First-principles data

CuCoGe₂ (space group Pmn2₁), (100) in-plane biaxial strain of -1% / SevenNet-0 (machine-learned potential) / strain-induced change in total energy 0.412 meV per atom / avg. in-plane stress (+ = tension) -0.452 GPa
FeB-type TiSi (space group Pnma), +3% uniaxial strain along [010], other dimensions held / DFT-r2SCAN / strain-induced change in total energy 11.47 meV per atom / stress along the uniaxial loading direction (positive for tension) 8.049 GPa
cubic perovskite CsCdF3 (space group Pm-3m), +2.4% shear strain between [001] and [110] / DFT-PBE / strain-induced change in total energy 0.692 meV per atom / shearing stress 0.488 GPa
MoW₂Ta (space group P2/m), uniaxial strain ∥ [010]: +1% / EAM (force field) / strain-induced change in total energy 1.656 meV per atom / stress along the uniaxial loading direction (positive for tension) 3.269 GPa
hafnia (HfO₂) (space group P4₂/nmc), uniaxial strain ∥ [001]: -1% / DFT-PBEsol / strain-induced change in total energy 1.249 meV per atom / stress along the uniaxial loading direction (positive for tension) -3.440 GPa
GaCuSTe (space group R3m), uniaxial strain ∥ [0001]: +2% / PBEsol+D3(BJ) / strain-induced change in total energy 2.846 meV per atom / stress along the uniaxial loading direction (positive for tension) 2.123 GPa
NiPdPt₂Co₂ (space group C2/m), (001) in-plane biaxial strain of -1% / EAM (force field) / strain-induced change in total energy 2.154 meV per atom / avg. in-plane stress (+ = tension) -2.688 GPa
InB₂N₃ (space group Cmc2₁), (100) in-plane biaxial strain of +0.75% / PET-OMAD-S (machine-learned potential) / strain-induced change in total energy 1.994 meV per atom / avg. in-plane stress (+ = tension) 5.065 GPa
CsRbSn2Br6 (space group P4/mmm), +3% biaxial strain in the (100) plane / PET-OMat-S+D3(BJ) (machine-learned potential) / strain-induced change in total energy 10.99 meV per atom / avg. in-plane stress (+ = tension) 1.385 GPa
Zr2Nb3CN4 (space group Immm), -3% biaxial strain in the (001) plane, other dimensions held / DFT-PBE / strain-induced change in total energy 46.53 meV per atom / avg. in-plane stress (+ = tension) -22.95 GPa
W3MoSi8 (space group P2/m), +2.4% uniaxial strain along [001] / PET-OMat-S (machine-learned potential) / strain-induced change in total energy 9.044 meV per atom / stress along the uniaxial loading direction (positive for tension) 8.712 GPa
cubic CsO₄Cl, (001) in-plane biaxial strain of +2.4% / PW91 / strain-induced change in total energy 1.825 meV per atom / avg. in-plane stress (+ = tension) 0.522 GPa